Formula, Symmetry, Case, Theory, Remark, Result
YS2, C2/m, "Zr substituting for Y, 1 in 8", r²SCAN, -, lattice constant a 8.837 Å; lattice constant b 4.230 Å; lattice constant c 7.280 Å; mean distance from the doped site to its 7 nearest neighbours 2.703 Å; change in volume per atom -1.812 %
BiK4O12Ta3, #229, "neutral point defect V_Ta, simulation box of 40 atoms", HISS, "doubtful: the run may have ended in a false, metastable or unconverged electronic or spin state", calculated widest gap near the Fermi level 1.343 eV; calculated gap between filled and empty levels 0.000 eV; largest spin moment on one atom 0.787 μB
NiAs-type MgTe, P63/mmc, "P substituting for Mg, 1 in 24", r²SCAN, -, lattice constant a 4.196 Å; lattice constant c 6.872 Å; mean distance from the doped site to its 6 nearest neighbours 2.907 Å; change in volume per atom -0.207 %
B4Rh3Sc, #176, "point defect Y_Sc, site fraction 1/4", r²SCAN, -, density of states within about 0.4 eV of the Fermi level 0.172 states/eV per atom
CuRu3Ta2Ti2, #160, -, r²SCAN, -, lattice constant a 4.391 Å; lattice constant c 21.58 Å
CuGa4Ni2Y, #166, -, SevenNet-l3i5 (machine-learned potential), -, bulk modulus 109 GPa
YTiGe, I4/mmm, "neutral Ge-on-Ti antisite, 30-atom cell", r²SCAN, -, density of states within about 0.4 eV of the Fermi level 0.534 states/eV per atom; spin polarisation near the Fermi level 8.84 %; net spin moment of the cell 17.3 μB; largest spin moment on one atom 1.196 μB
MgSnN2, I-42d, "(110) surface, 8.5 Å film", HSE, -, ionization potential 5.81 eV
CoNb, #62, -, GGA-PBEsol, -, energy of formation -0.18 eV per atom
SnPtGe, F-43m, -, MS-B86bl, -, density of states within about 0.4 eV of the Fermi level 0.394 states/eV per atom
B3C5Hf8, #139, -, MACE-MPA-0 (machine-learned potential), -, transverse speed of sound in a polycrystal 3.477 km/s; elastic Debye temperature 485.0 K
CdPbSe2, #12, "point defect Li_Pb (site 1 of 2), site fraction 1/12", TM, doubtful: it includes the strain energy of another functional's geometry, substitution energy -0.63 eV